orthorhombic LaIrAl$_2$ [Cmcm] / MACE-MPA-0 (machine-learned potential) / isotropic shear modulus μ (Hill approximation) 37.93 GPa / E$_{Hill}$ 97.64 GPa / isotropic Poisson ratio (VRH) 0.287 / polycrystalline longitudinal sound velocity 4.066 km s⁻¹ / aggregate shear-wave velocity V$_S$ 2.222 km s⁻¹ / elastic-constant Debye temperature T$_D$ 268.2 K
monoclinic BaAu$_2$SnSe$_2$S$_2$ [C2] / DFT-PBEsol / enthalpy of formation -0.72 eV per atom
tetragonal TiTaSb [I4/mmm] / OFR2 / N(E) within ~0.2 eV of E$_F$ 0.616 states/eV per atom
monoclinic KSnFI$_2$ [P2$_1$/m], isolated sheet, 2L / DFT (LDA) / hole effective mass (harmonic mean over directions) 0.790 mₑ
tetragonal CaWO$_4$(101) surface, 4.7 Å thick film / DFT-PBEsol / surface formation energy 0.51 J/m^2
trigonal ordered Hf$_{0.75}$Ti$_{0.25}$P(11$\bar{2}$0) surface [P3m1], 9.0 Å thick film / DFT (r2SCAN) / mean NN distance 2.470 angstrom / separation of the film's two opposite outermost atomic planes 7.697 angstrom / shortest interatomic distance 2.330 angstrom
tetragonal Y$_2$Pd$_9$Te [P4/mmm], In$_{\mathrm{Pd}}$ center (site 2 of 4), 1 in every 36 substituted / DFT (r2SCAN) / substitutional energy -0.32 eV
orthorhombic WPd$_3$ [Fmmm] / hybrid DFT (HSE06) / calculated bandgap 0.00 eV